reaction Mo(CH2CHCH2)Cp(CO)2* → Mo(CH2CHCH2)(CO)2* + (Cp)* on Mo(110) precovered with 1.7 CH2CHCH2 per nm², lateral cell area: 1.75 nm²
functional: harmonic transition-state theory on r2SCAN+rVV10//rev-vdW-DF2
remark: the same calculation in rev-vdW-DF2 missed its lab check on clean surfaces' barriers; an adsorbed state may be short-lived; a lower path may have been missed; only an estimate, as no saddle converged; may be too fast, as any rise to the separated fragments isn't counted; DFT didn't follow the whole path
log10(k1/s⁻¹), forward step, T = 200 °C: -17.6
log10(k1/s⁻¹), forward step, T = 300 °C: -12.1
log10(k1/s⁻¹), forward step, T = 400 °C: -8.1

the reaction NO* → N* + O* on Ru(0001)
functional: harmonic transition-state theory on rev-vdW-DF2
remark: this method missed its lab check on barriers
log10(k1/s⁻¹), forward step, T = 200 °C: 3.7
log10(k1/s⁻¹), forward step, T = 300 °C: 5.3
log10(k1/s⁻¹), forward step, T = 400 °C: 6.4
log10(k_rev/s⁻¹) at 300 °C, per site at unit coverages: -14.8

bond-breaking step H2O* → OH* + H* on oxygen-precovered iridium (111), 5.8 O nm⁻², lateral cell area: 1.03 nm²
functional: harmonic transition-state theory on r2SCAN+rVV10//rev-vdW-DF2
remark: the same calculation in rev-vdW-DF2 missed its lab check on clean surfaces' barriers
log10(k1/s⁻¹), forward step, T = 200 °C: 2.0
log10(k1/s⁻¹), forward step, T = 300 °C: 3.8
log10(k1/s⁻¹), forward step, T = 400 °C: 5.1
log10(k_rev/s⁻¹) at 300 °C, per site at unit coverages: 6.9

reaction Rh(hfac)(CO)2* + O* → Rh(CF3C(O)CC(CF3)O)(CO)2* + OH* on Rh(211), hfac: hexafluoroacetylacetonate
functional: harmonic transition-state theory on r2SCAN+rVV10//rev-vdW-DF2
remark: the same calculation in rev-vdW-DF2 missed its lab check on barriers; the slab's lower magnetic state isn't used
log10 of the forward rate constant in s⁻¹ at 200 °C, per site at unit coverages: -7.7
log10 of the forward rate constant in s⁻¹ at 300 °C, per site at unit coverages: -4.4
log10 of the forward rate constant in s⁻¹ at 400 °C, per site at unit coverages: -2.0
log10(k_rev/s⁻¹) at 300 °C, per site at unit coverages: -6.4

the reaction SiCl4* → SiCl3* + Cl* on Mo/Si-terminated tetragonal MoSi2(110)
functional: harmonic transition-state theory on optB88-vdW//rev-vdW-DF2
remark: the same calculation in rev-vdW-DF2 missed its lab check on barriers; the barrier may be too low, as DFT didn't follow the whole path
log10(k1/s⁻¹), forward step, T = 200 °C: 9.5
log10(k1/s⁻¹), forward step, T = 300 °C: 10.0
log10(k1/s⁻¹), forward step, T = 400 °C: 10.4
log10(k_rev/s⁻¹) at 300 °C, per site at unit coverages: 5.9
log10 of the fraction of gas-phase collisions with the surface that lead to reaction at 300 °C: 0.0